First-principles data

oxygen vacancy in amorphous indium–gallium–zinc oxide (In:Ga:Zn atomic ratio 1:3:6), sample #8, 154 atoms
functional: HSE06
remark: a learned potential made the glass; not checked against measurements
long-range migration barrier from the deepest site (charge +2): 1.08 eV

V_O in a-In-Zn-O (In:Zn = 1:2), sample #6, 156 atoms
functional: HSE06 (relaxed in HSE06)
remark: a learned potential made the glass; not checked against measurements; the highest saddle's energy is only estimated
long-range migration barrier from the deepest site (charge +2): 1.39 eV

amorphous InGaZnO4 containing an H_i defect, sample #7, 168 atoms
functional: DD-PBE0
remark: a learned potential made the glass; the activation energy is too high, to judge by measurements
long-range migration barrier from the deepest site (charge +1): 1.20 eV

H_i defect in amorphous In-Ga-Zn oxide, cation ratio In:Ga:Zn = 2:3:1, sample #3, 174 atoms
functional: HSE06
remark: a learned potential made the glass; the activation energy is too high, to judge by measurements
long-range migration barrier from the deepest site (charge +1): 1.31 eV

H_i defect in amorphous In-Ga-Zn oxide, cation ratio In:Ga:Zn = 2:1:3, sample #3, 162 atoms
functional: HISS
remark: a learned potential made the glass; the activation energy is too high, to judge by measurements
long-range migration barrier from the deepest site (charge +1): 1.53 eV

V_O in a-In-Zn-O (In:Zn = 2:1), sample #3, 168 atoms
functional: DD-PBE0
remark: a learned potential made the glass; not checked against measurements; corrected for the glass's own relaxation; a lower path may be missing
long-range migration barrier from the deepest site (charge +2): 1.22 eV

an O vacancy in amorphous Ga-Zn oxide (Ga:Zn = 5:1), 174-atom sample no. 6
functional: HISS
remark: a learned potential made the glass; not checked against measurements
long-range migration barrier from the deepest site (charge +2): 1.89 eV

H interstitial in amorphous Ga-Zn-O (Ga:Zn = 1:1), sample #3, 162 atoms
functional: HSE06 (relaxed in HSE06)
remark: a learned potential made the glass; the activation energy is too high, to judge by measurements; the highest saddle's energy is only estimated
long-range migration barrier from the deepest site (charge +1): 1.41 eV